Simulation summary

r²SCAN+rVV10 gives WBa6O6F6 [No. 148] a modulus of rigidity of 25 GPa and a Young's modulus of 67 GPa.
r²SCAN predicts that BaMn4FeGeAs2 [P4/mmm] has a modulus of rigidity of 30 GPa and a Young's modulus of 78 GPa.
r²SCAN gives InOs4Hf2Sb [No. 123] a modulus of rigidity of 123 GPa and a Young's modulus of 315 GPa.
r²SCAN+rVV10 predicts that La6Ba8H32Se [No. 148] has a modulus of rigidity of 27 GPa and a Young's modulus of 67 GPa.
r²SCAN predicts that BiCu7Sc6O14 [R-3] has a modulus of rigidity of 44 GPa and a Young's modulus of 119 GPa.
r²SCAN predicts that Ir2PbSn3Ge2 [P21/c] has a modulus of rigidity of 39 GPa and a Young's modulus of 101 GPa.
r²SCAN+rVV10 predicts that CoNdSi [No. 198] has a modulus of rigidity of 31 GPa and a Young's modulus of 85 GPa.
r²SCAN gives Co2FeMn [No. 129] a modulus of rigidity of 109 GPa and a Young's modulus of 268 GPa.
r²SCAN predicts that ordered Sc0.25Al0.75N [No. 31] has a modulus of rigidity of 94 GPa and a Young's modulus of 241 GPa.
r²SCAN predicts that La2Zn2O5 [Pnma] has a modulus of rigidity of 43 GPa and a Young's modulus of 116 GPa.
r²SCAN+rVV10 predicts that Y3BiO6 [R-3] has a modulus of rigidity of 56 GPa and a Young's modulus of 148 GPa.
GGA-PBEsol predicts that SnAlTaTi5O [No. 31] has a modulus of rigidity of 66 GPa and a Young's modulus of 172 GPa.
r²SCAN+rVV10 predicts that Cd10P2O4S9F4 [I-4] has a modulus of rigidity of 13 GPa and a Young's modulus of 37 GPa.
r²SCAN+rVV10 predicts that SnTiCu2RbCsO6 [No. 11] has a modulus of rigidity of 15 GPa and a Young's modulus of 38 GPa.
r²SCAN gives Ca2BiI [C2/c] a modulus of rigidity of 17 GPa and a Young's modulus of 41 GPa.
r²SCAN gives Be13Ba [No. 147] a modulus of rigidity of 32 GPa and a Young's modulus of 84 GPa.